Simulation summary

Task: estimate the r2SCAN with a full core hole result for an O atom (neighbours Ga at 1.83 Å (which has 5 O), Zn at 2.03 Å (4 O), In at 2.14 Å (6 O), In at 2.25 Å (5 O); 3.19 Å from the defect) at an O vacancy (charge 0; the missing O was bonded to 2 In and 1 Ga; nearest metals Ga at 1.6 Å, In at 1.8 Å, In at 2.4 Å, Ga at 3.3 Å and Zn at 3.4 Å) in non-crystalline InGaZnO$_{4}$ formed by cooling at 3 kelvin per picosecond (broadening width 1 eV, energies corrected to reproduce the experimental peak in ZnO) (remark: such values missed their lab check; a learned potential made the glass).
Answer: onset of the O K-edge absorption (where the cross-section reaches 0.25 Mb) 532.28 eV, centroid of the O K-edge absorption (over 528 to 548 eV) 538.77 eV, peak energy of the O K-edge absorption (1st of 2 peaks) 534.9 eV and peak energy of the O K-edge absorption (2nd of 2 peaks) 540.3 eV